Computed values

We ran r2SCAN on TiNb5CoNi5 (space group Imm2) and found that its mean interatomic distance between nickel and its 13 nearest neighbouring atoms is 2.755 Å.